First-principles data

Compound; Space group; Case; Theory; Remark; Work function [eV]
CaPdAgSi₂; I4̄m2, no. 119; (100)-oriented surface, 4.2 Å film; DFT-HSE06; -; 3.6
Nb₂Co₂In; P4/mbm, no. 127; (100)-oriented surface, 10.5 Å film; MS0; -; 4.1
Ba₃Pd₇In₂; C2/m, no. 12; (100)-oriented surface, 9.4 Å film; DFT-HSE06; -; 3.2
Ta₄Co₅; -; (100)-oriented film, about 12 Å thick ({110} on the underlying cubic axes), with Ru for the outermost Co; DFT-r2SCAN; -; 4.0
Ta₂NbVN₄; P6̄m2, no. 187; (112̄0)-oriented surface, 4.3 Å film; DFT-PBEsol; -; 4.0
Ca4PtAu; C2/c; (001) surface, 5.5 Å film; DFT-HSE06; -; 2.7
La4Pd2Sn5; C2/m; (110) surface, 8.6 Å film; vdW-DF-C09; -; 3.5
ZrSnS2Te2; Pm; sheet, 5 layers; HSE06+D3(BJ); doubtful; 5.6
Mn₃Co₅Ni₂; P4/mmm, no. 123; (110)-oriented surface, 6.9 Å film; DFT-HSE06; "not the ground state; doubtful"; 4.1
LiCu₂Si; Fm3̄m, no. 225; (110)-oriented surface, 6.0 Å film; DFT-HSE06; -; 4.2
Pd₈ZnIn₂; -; (110)-oriented film, about 12 Å thick (on the ordered crystal's own axes); DFT-PBEsol; -; 4.6
Pt₄Ni₃Ga; I4/mmm, no. 139; (100)-oriented surface, 7.7 Å film; HSE12s; doubtful: the cells may be in different spin or electronic states, so their differences needn't come from the stated change; 4.7